Simulation summary

* Li2CaSi in P4/mmm: DFT-PBE lowest ω_opt(Γ) (< 0 if imaginary) 127.4 cm^-1